Calculations on a neutral missing sulfur atom (v_S) in 2H-MoS2 in P63/mmc, no. 194 (+0.75% biaxial (0001) strain, 24-atom supercell, Mo-rich conditions) with DFT-LDA yield a formation energy E_f of 1.98 eV.
Calculations on the CsKO (110) surface in F-43m, no. 216 (9.3 Å thick) with DFT-LDA yield a calculated E_g of 1.14 eV.
With DFT (PBE), we obtain for a (001) slab of ZrSiO4 (≈8 Å thick, O → S substitution at the outermost O sites) a calculated E_g of 1.26 eV.
Calculations on Co5NiP3 in Amm2 with DFT (PBE) yield a magnetic moment per atom of 0.25 μB/atom.
Calculations on the ordered Cd0.5Zn0.5S (11-20) surface in P3m1, no. 156 (6.0 Å thick) with HSE06@PBE yield an ionisation energy of 6.86 eV.
Measurements on bulk In2Ge2O7 (C2/m) find a band gap of 4.43 eV. With optB86b-vdW, we obtain for the thortveitite-type In2Ge2O7 (110) surface (5.3 Å thick) a calculated direct band gap of 1.636 eV.
With r2SCAN meta-GGA, we obtain for Ni4AgCuSnSb in I-4m2, no. 119 (remark: doubtful: it includes the strain energy of another functional's geometry) a heat of formation of -0.05 eV/atom.
Calculations on ordered SrHf0.5Ti0.5O3 in Fm-3m, no. 225 with HSE03 (remark: doubtful: it includes the strain energy of another functional's geometry) yield an enthalpy of mixing ΔH_mix from the Pm-3m end members SrTiO3 and SrHfO3 of 2.242 meV atom⁻¹.